Simulation summary

| formula | space group | case | functional | remark | result |
|---|---|---|---|---|---|
| Cu2HgSiS4 | I-42m | under an applied pressure of 4 GPa | r²SCAN | - | hole mass (harmonic mean over directions) 0.473 m_e |
| LaSF | P4/nmm | - | PBEsol | - | hole mass (harmonic mean over directions) 1.131 m_e |
| BaB2GeO6 | R-3 | - | LDA | doubtful | hole mass (harmonic mean over directions) 2.256 m_e |
| Ca2BiI | R-3m | at the lattice parameters of Sr2BiI | LDA | - | hole mass (harmonic mean over directions) 0.361 m_e; shear modulus (Hill average) 10.70 GPa; Young's modulus (Hill average) 26.61 GPa; elastic constant C11 38.90 GPa; elastic constant C12 10.57 GPa |
| PbCrF4 | C2/m | - | r²SCAN | - | hole mass (harmonic mean over directions) 4.162 m_e; shear modulus (Hill average) 21.79 GPa; Young's modulus (Hill average) 57.21 GPa; largest spin moment on one atom 3.729 μB; Poisson's ratio (Hill average) 0.313; longitudinal speed of sound in a polycrystal 3.661 km/s |
| B2S2O9 | C2 | +0.5% equibiaxial strain in (001) | r2SCAN+rVV10 | - | hole mass (harmonic mean over directions) 2.779 m_e |
| MgZn5S4Se2 | P3m1 | - | r²SCAN | - | hole mass (harmonic mean over directions) 0.459 m_e |
| Sn5SiN8 | R-3m | - | AM05 | - | hole mass (harmonic mean over directions) 0.783 m_e |
| ZnSiCl6 | R-3 | - | r2SCAN-L | doubtful | hole mass (harmonic mean over directions) 1.754 m_e |
| C16H14IN3S2 | P1 | - | rVV10 | doubtful: the cell isn't fully relaxed | hole mass (harmonic mean over directions) 6.830 m_e |
| Cs2Se5 | C2/m | - | HSE06 | doubtful | hole mass (harmonic mean over directions) 0.777 m_e |
| Xe | P63/mmc | under an applied pressure of 4 GPa | SG4 | - | hole mass (harmonic mean over directions) 0.927 m_e |
| Mo4SSe3Te4 | Cm | under +2.4% shear between [010] and [100] | r2SCAN+rVV10 | - | hole mass (harmonic mean over directions) 1.564 m_e; energy relative to the unstrained cell 0.715 meV/atom; shear stress 0.410 GPa |
| C22H15Br2O6P | P1 | - | HSE06+D3(BJ) | doubtful | hole mass (harmonic mean over directions) 3.175 m_e |
| LaAlF6 | Fm-3m | [110] axis strained uniaxially by -1% | r²SCAN | doubtful | hole mass (harmonic mean over directions) 5.803 m_e |
| InS | P63/mmc | - | AK13 | - | hole mass (harmonic mean over directions) 0.590 m_e |
| Ga3Al5PAs7 | Pm | [001] axis strained uniaxially by -0.8% | PBEsol | - | hole mass (harmonic mean over directions) 0.198 m_e; energy relative to the unstrained cell 0.593 meV/atom; uniaxial stress, positive in tension -1.005 GPa |
| InBiSSe2 | P3m1 | - | r²SCAN | - | hole mass (harmonic mean over directions) 0.546 m_e |
| SiSe2 | Ibam | [100] axis strained uniaxially by +0.75% | N12 | - | hole mass (harmonic mean over directions) 1.623 m_e |
| Sn3As4 | P-43m | under an applied pressure of 1 GPa | PBEsol | - | hole mass (harmonic mean over directions) 0.339 m_e |
| C5H9NO6S | P-1 | [001] axis strained uniaxially by -1.5% | rVV10 | doubtful | hole mass (harmonic mean over directions) 4.850 m_e |
| C46H26Br6N8O12 | P-1 | under an applied pressure of 1 GPa | SOGGA | doubtful | hole mass (harmonic mean over directions) 4.321 m_e |
| Cs2ZnClI3 | Immm | at the lattice parameters of Cs2CdClI3 | PBEsol | - | hole mass (harmonic mean over directions) 3.539 m_e |
| SiGe | P-6m2 | +1.5% equibiaxial strain in (10-10) | TASK | - | hole mass (harmonic mean over directions) 0.191 m_e |
| C7H3ClN2O2 | P-1 | under an applied pressure of 1.5 GPa | r2SCAN+D3(BJ)-ATM | doubtful | hole mass (harmonic mean over directions) 3.795 m_e |
| LiHTe | Pmc21 | +0.75% equibiaxial strain in (100) | LAK | - | hole mass (harmonic mean over directions) 0.630 m_e |
| KAu2PSe4 | I222 | - | PBEsol | - | hole mass (harmonic mean over directions) 0.387 m_e |
| hexagonal SrNiO3 | P63/mmc | +2.4% biaxial strain in the (11-20) plane | AM05 | doubtful | hole mass (harmonic mean over directions) 3.344 m_e |
| C3H9Br2ISe | C2/c | - | BEEF-vdW | doubtful | hole mass (harmonic mean over directions) 4.119 m_e |
| MgSnO3 | R32 | - | PBEsol | - | hole mass (harmonic mean over directions) 2.073 m_e |
| Pt5PdS12 | C2/m | - | r2SCAN+D3(BJ) | - | hole mass (harmonic mean over directions) 1.708 m_e |
| H8N2ClF | F-43m | under an applied pressure of 2.5 GPa | WC | - | hole mass (harmonic mean over directions) 1.519 m_e |